r2SCAN+rVV10 with HSE06 band edges predicts that Pm-3m TmIn3(110) deposited on Fm-3m K2Pt(110) (remark: this method failed a lab check: a barrier's change between two metals on one substrate; 4f levels left out) has an Ec − EF at the interface of 0.17 eV and an EF − Ev at the interface of 1.66 eV.
r2SCAN+rVV10 gives Ta(111)/ML h-BN an unrelaxed W_sep of 0.488 J/m², an equilibrium interlayer distance deq of 2.863 Å, a contact work function of 3.929 eV and a vacuum level change (sheet-covered minus bare surface) of -1.326 eV.
r2SCAN+rVV10 with HSE06 band edges predicts that TiSe2/ML WSSe (Se side down) (remark: this method failed a lab check: a barrier's change between two contacts, against spectra) has an Ec − EF at the interface of 1.917 eV and an EF − Ev at the interface of 0.013 eV.
DFT (r2SCAN) gives HfO2 covered by largely disordered HfNi, interfacial oxygen 2 nm⁻² (remark: a learned potential made the glass) a Φm of the separated electrode of 3.812 eV and a rigid work of separation of 4.548 J/m².
r2SCAN+rVV10 with HSE06 band edges predicts that Imma Zn2SnO4(001) [spinel (100)] with an I4/mmm Dy2O2Te(101) overlayer (remark: 4f levels left out) has a VBO (film relative to the substrate) of 2.19 eV and a CBO (film relative to the substrate) of 1.04 eV.
hybrid DFT (HSE06) gives P-for-Si substitution at the C49-TiSi2(021)//Si(110) interface (1.19×10¹⁴ per cm²) (remark: the contact is strongly strained; the reference site may not be converged; an idealized interface; the same calculation in r2SCAN failed its lab check) an interface segregation energy E_seg with respect to bulk Si of -1.16 eV, an E_seg (bulk C49-TiSi2 → interface) of -0.57 eV and a partition energy, bulk C49-TiSi2 minus bulk Si of -0.59 eV.
r2SCAN+rVV10 predicts that Ca(111) on YOF(0001) (rhombohedral oxyfluoride structure) has an interlayer distance at the interface of 2.29 Å.
r2SCAN+rVV10 predicts that Fm-3m Pd(111) on P63/mcm Y5Ge3(0001) has an interface separation energy of 3.73 J/m², a closest atomic contact across the interface of 2.37 Å and a work function of the film minus that of the substrate of 2.83 eV.
r2SCAN with HSE06 band edges gives ScPt3 on Si(111) (remark: this method failed its lab check) an Ec − EF at the interface of 0.77 eV and an EF − Ev at the interface of 0.34 eV.
r2SCAN+rVV10 with HSE06 band edges predicts that P63/mmc NiAs(10-10) deposited on P212121 BaSiO3(001) (remark: this method failed a lab check: a barrier's change between two metals on one substrate) has an Ec − EF at the interface of 3.42 eV and an EF − Ev at the interface of 3.04 eV.
r2SCAN with hybrid band edges gives a film of Ta0.6Y0.4O2.1 on 4H-SiC (remark: a learned potential made the glass) a ΔEv (barrier for holes from the semiconductor into the insulator) of 2.554 eV.
DFT (r2SCAN) predicts that Ga2AsSb(001) covered by Tl has an areal energy density of the interface of 0.48 J/m².
r2SCAN with HSE06 band edges gives Pd3P on GaSb(110) (remark: this method failed its lab check) an Ec − EF at the interface of 0.42 eV and an EF − Ev at the interface of 0.12 eV.
r2SCAN+rVV10 with HSE06 band edges predicts that I-42d SiO2(001) with a Pbam Pb3O4(100) overlayer has a VBO (film relative to the substrate) of 2.27 eV and a CBO (film relative to the substrate) of -3.82 eV.
r2SCAN+rVV10 with HSE06 band edges gives P63/mmc Zr2InN(0001) deposited on Cmc21 Bi2SiO5(100) (remark: this method failed a lab check: a barrier's change between two metals on one substrate) an EF − Ev at the interface of 2.41 eV.
r2SCAN+rVV10 predicts that P4/mmm TaRu(101) on a C2/m Hf2Te(001) substrate has an interface separation energy of 2.39 J/m², a closest atomic contact across the interface of 2.53 Å and a work function of the film minus that of the substrate of 1.17 eV.
r2SCAN with hybrid band edges predicts that amorphous Zr0.8Ge0.2O2 on 4H-SiC (remark: a learned potential made the glass; this method failed a lab check: barrier for electrons) has a ΔEc (insulator minus the semiconductor) of 0.693 eV.
DFT (r2SCAN) predicts that Sn in place of Si at the interface of Ti5Si3(10-11) on Si(001) (0.56×10¹⁴ per cm²) (remark: another sort of site lies lower; an idealized interface; this method failed its lab check) has a ΔΦBn (doped − undoped) of -0.01 eV.
r2SCAN+rVV10 predicts that Pm-3m TbHg(110) on an I-4 Cu2ZnSnS4(100) substrate has a closest atomic contact across the interface of 2.59 Å and a potential step due to the interface dipole of -0.88 eV.
r2SCAN+rVV10 gives Pnma NiGe(001) on a R-3c Al2O3(01-12) substrate (remark: this method failed a lab check: work of separation) an interface separation energy of 0.90 J/m².
r2SCAN+rVV10 gives P-62m TaN(10-10) on a Pnma LaYO3(110) substrate a closest atomic contact across the interface of 1.87 Å and a potential step due to the interface dipole of 2.44 eV.
r2SCAN+rVV10 predicts that Fe(110) on La-ended La2SiO5(010) (X1 oxyorthosilicate structure) (remark: this method failed a lab check: a work of adhesion's change between two substrates) has a work of interfacial separation per unit area of 1.28 J/m², a work of adhesion (capped at twice the metal surface energy) of 1.28 J/m² and a Young contact angle θY of 123 degrees.
r2SCAN+rVV10 with HSE06 band edges predicts that Fm-3m ZrO2(110) on Cm ScAl3N4(010) [wurtzite (11-20)] has a VBO (film relative to the substrate) of -1.26 eV and a CBO (film relative to the substrate) of -1.30 eV.
HSE06 with spin–orbit coupling predicts that the Al0.1875Ga0.8125As0.3125P0.125Sb0.5625/InP heterojunction on InP(001) has a CBO (second layer relative to the first layer) of -0.415 eV, a VBO (first layer relative to the second layer) of 0.751 eV, a calculated bandgap of the first layer of 1.048 eV and a calculated bandgap of the second layer of 1.384 eV.
dielectric-dependent PBE0 gives a film of Sc0.9Lu0.1O1.5 on ML WS2 (remark: a learned potential made the glass; this method failed its lab check) a calculated band-gap energy of the gate insulator of 5.892 eV.
r2SCAN+rVV10 gives P63/mmc Ti(0001) on F-43m GaP(111)B (remark: this method failed a lab check: work of separation) an interface separation energy of 3.93 J/m².
r2SCAN+rVV10 with HSE06 band edges gives Pnma NiSi(001) deposited on P63/mmc InSe(0001) (remark: this method failed a lab check: a barrier's change between two metals on one substrate) an Ec − EF at the interface of -0.26 eV and an EF − Ev at the interface of 1.38 eV.
r2SCAN+rVV10 gives Nb(110) on a ZrSi(210) substrate an interlayer distance at the interface of 1.97 Å.
r2SCAN+rVV10 with HSE06 band edges predicts that P-4m2 HgCdTe2(001) [zincblende (100)] with a Cmc21 Ag2GeS3(110) overlayer has a VBO (film relative to the substrate) of -0.28 eV and a CBO (film relative to the substrate) of 0.91 eV.
r2SCAN+rVV10 predicts that monolayer MoTe2 on HfTe2 has an unrelaxed W_sep of 0.264 J/m², an equilibrium interlayer distance deq of 3.761 Å, a contact work function of 4.876 eV and a vacuum level change (sheet-covered minus bare surface) of -0.098 eV.
dielectric-dependent PBE0 predicts that amorphous Nd2O3 on monolayer MoTe2 (remark: a learned potential made the glass; this method failed its lab check; 4f levels left out) has a calculated band-gap energy of the gate insulator of 4.952 eV.
r2SCAN+rVV10 gives Co(0001) on In2O3(110) (bixbyite structure) an interlayer distance at the interface of 1.53 Å.